First-principles data

Be1 Cs1 I4 Rb1 (No. 11) was studied in r²SCAN+rVV10, where its electron density of states mass equals 0.36 m_e, its effective density of conduction states at 300 K equals 5.5e+18 per cm³, its distance to the next conduction band equals 0.19 eV, its hole mass equals 1.2 m_e, its hole density of states mass equals 4.5 m_e and its effective density of valence states at 300 K equals 2.4e+20 per cm³.

orthorhombic antiperovskite Sr3SiO was studied in r²SCAN+rVV10, where its electron density of states mass equals 0.28 m_e, its effective density of conduction states at 300 K equals 3.6e+18 per cm³, its distance to the next conduction band equals 0.01 eV, its hole mass equals 0.26 m_e, its hole density of states mass equals 0.46 m_e and its effective density of valence states at 300 K equals 7.7e+18 per cm³.